compound	space group	method	remark	ΔE_mix vs. C2 HfZrTiN3 and C2 HfZrAlN3 [meV/atom]
monoclinic AlHf2N6TiZr2	#5	LDA	doubtful: it includes the strain energy of another functional's geometry	-7.037